1. gas-phase reaction Cu(dmap)2 + HF → CuF(dmap) + Hdmap, dmap: 1-dimethylamino-2-propoxo: PBE0-D3(BJ) magnitude of the transition state's imaginary frequency 132 cm-1, F-H distance in the transition state (breaking bond) 1.350 Å, Cu-O distance in the transition state (breaking bond) 2.135 Å, O-H distance in the transition state (forming bond) 1.060 Å, Cu-F distance in the transition state (forming bond) 2.200 Å
2. the gas-phase reaction SnH3(NHtBu) → SnH3(NH2) + Me2C=CH2: PBE0-D3(BJ) magnitude of the transition state's imaginary frequency 1092 cm-1, C-H distance in the transition state (breaking bond) 1.711 Å, N-C distance in the transition state (breaking bond) 1.596 Å, N-H distance in the transition state (forming bond) 1.136 Å
3. the gas-phase reaction RuF3 + SiH4 → RuHF2 + SiH3F: PBE0-D3(BJ) magnitude of the transition state's imaginary frequency 265 cm-1, Si-H distance in the transition state (breaking bond) 1.770 Å, Ru-F distance in the transition state (breaking bond) 2.027 Å, Ru-H distance in the transition state (forming bond) 1.703 Å, F-Si distance in the transition state (forming bond) 1.827 Å
4. gas-phase reaction BH2(OEt) → BH2(OH) + C2H4: PBE0-D3(BJ) magnitude of the transition state's imaginary frequency 1537 cm-1, C-H distance in the transition state (breaking bond) 1.311 Å, O-C distance in the transition state (breaking bond) 2.055 Å, O-H distance in the transition state (forming bond) 1.351 Å
5. the gas-phase reaction SiH3(NHEt) → SiH3(NH2) + C2H4: PBE0-D3(BJ) magnitude of the transition state's imaginary frequency 1075 cm-1, C-H distance in the transition state (breaking bond) 1.751 Å, N-C distance in the transition state (breaking bond) 1.607 Å, N-H distance in the transition state (forming bond) 1.133 Å
6. gas-phase reaction La(NEtMe)3 → LaH(NEtMe)2 + MeN=CHMe: PBE0-D3(BJ) magnitude of the transition state's imaginary frequency 145 cm-1, C-H distance in the transition state (breaking bond) 2.331 Å, La-N distance in the transition state (breaking bond) 2.583 Å, La-H distance in the transition state (forming bond) 2.211 Å
7. gas-phase reaction TiCp2Cl2 + NH3 → TiCpCl2(NH2) + CpH: PBE0-D3(BJ) magnitude of the transition state's imaginary frequency 960 cm-1, N-H distance in the transition state (breaking bond) 1.239 Å, Ti-C distance in the transition state (breaking bond) 4.122 Å, C-H distance in the transition state (forming bond) 1.497 Å, Ti-N distance in the transition state (forming bond) 1.986 Å
8. gas-phase reaction SiH3(iBu) → SiH4 + Me2C=CH2: PBE0-D3(BJ) magnitude of the transition state's imaginary frequency 866 cm-1, C-H distance in the transition state (breaking bond) 1.772 Å, Si-C distance in the transition state (breaking bond) 2.071 Å, Si-H distance in the transition state (forming bond) 1.575 Å
9. the gas-phase reaction SiH2I2 → SiI2 + H2: PBE0-D3(BJ) magnitude of the transition state's imaginary frequency 1336 cm-1, shortest Si-H distance in the transition state (breaking bond) 1.512 Å, longest Si-H distance in the transition state (breaking bond) 1.658 Å, H-H distance in the transition state (forming bond) 1.203 Å
10. gas-phase reaction Ir(acac)(cod) + H2 → IrH(cod) + Hacac, acac: acetylacetonato, cod: 1,5-cyclooctadiene: ωB97M-V magnitude of the transition state's imaginary frequency 599 cm-1, H-H distance in the transition state (breaking bond) 0.927 Å, Ir-O distance in the transition state (breaking bond) 3.051 Å, O-H distance in the transition state (forming bond) 1.424 Å, Ir-H distance in the transition state (forming bond) 1.717 Å
11. gas-phase reaction GeCl3(NHEt) → GeHCl3 + HN=CHMe: PBE0-D3(BJ) magnitude of the transition state's imaginary frequency 752 cm-1, C-H distance in the transition state (breaking bond) 1.816 Å, Ge-N distance in the transition state (breaking bond) 1.938 Å, Ge-H distance in the transition state (forming bond) 1.691 Å
12. the gas-phase reaction Zr(OEt)4 + H2O → Zr(OH)(OEt)3 + EtOH: PBE0-D3(BJ) magnitude of the transition state's imaginary frequency 764 cm-1, O-H distance in the transition state (breaking bond) 1.236 Å, Zr-O distance in the transition state (breaking bond) 2.199 Å, O-H distance in the transition state (forming bond) 1.167 Å, Zr-O distance in the transition state (forming bond) 2.220 Å
13. gas-phase reaction SnCl3(NHMe) → SnHCl3 + HN=CH2: PBE0-D3(BJ) magnitude of the transition state's imaginary frequency 815 cm-1, C-H distance in the transition state (breaking bond) 1.798 Å, Sn-N distance in the transition state (breaking bond) 2.162 Å, Sn-H distance in the transition state (forming bond) 1.884 Å
14. gas-phase reaction Zr(vinyl)4 → ZrH(vinyl)3 + C2H2: ωB97M-V magnitude of the transition state's imaginary frequency 173 cm-1, C-H distance in the transition state (breaking bond) 2.039 Å, Zr-C distance in the transition state (breaking bond) 2.515 Å, Zr-H distance in the transition state (forming bond) 1.867 Å
15. the gas-phase reaction InH2(NMe2) → InH + HNMe2: PBE0-D3(BJ) magnitude of the transition state's imaginary frequency 1215 cm-1, In-H distance in the transition state (breaking bond) 1.771 Å, In-N distance in the transition state (breaking bond) 2.222 Å, N-H distance in the transition state (forming bond) 1.683 Å
16. gas-phase reaction BEt3 → BHEt2 + C2H4: ωB97M-V magnitude of the transition state's imaginary frequency 277 cm-1, C-H distance in the transition state (breaking bond) 1.842 Å, B-C distance in the transition state (breaking bond) 1.832 Å, B-H distance in the transition state (forming bond) 1.236 Å